First-principles data

| crystal | space group | case | method | result | expt. |
|---|---|---|---|---|---|
| NaCa4B3N6 | R-3m | - | DD-r2SCANH | excess of the least direct gap over the band gap by DD-r2SCANH 0.58 eV | - |
| HfTiRh2 | I4/mmm | - | r²SCAN | energy of formation -0.81 eV per atom | - |
| CaBiGe(OH)Se3 | C2/m | - | the single-layer tool (HSE06, on r2SCAN+rVV10's structure) | band gap of a free layer in HSE06 0.83 eV | - |
| Tl3InZr2O10 | Pmn21 | - | r²SCAN | net moment 0.00 μB per atom | - |
| NbPo2 | P63/mmc | - | r2SCAN+rVV10 | volume 30.2 Å³ per atom | - |
| CuAlS2 | P-4m2 | - | r2SCAN+rVV10 | energy of formation -0.96 eV per atom | - |
| Ca6Sc15Th2HfO32 | Pm | (001) surface | r²SCAN | surface energy 1.03 J/m² | - |
| Bi2O3 | P-1 | - | HSE | computed band gap 3.49 eV | Bi2O3 (α, monoclinic, P21/c): band gap = 2.85 eV |